Calculated properties

Formula & Symmetry & System & Functional & Result \\
\hline
NiZnAs & F-43m, no. 216 & neutral antisite As on the Ni sublattice, supercell size: 24 atoms & r²SCAN & average outward breathing displacement of the defect's nearest neighbours 0.193 angstrom; displacement d$_{max}$ of the most displaced host atom 0.210 angstrom \\
ScPd$_{14}$Ag & P4/mmm, no. 123 & neutral O interstitial, supercell size: 32 atoms & MGGAC & density of states within about 0.4 eV of the Fermi energy 1.043 states/eV per atom \\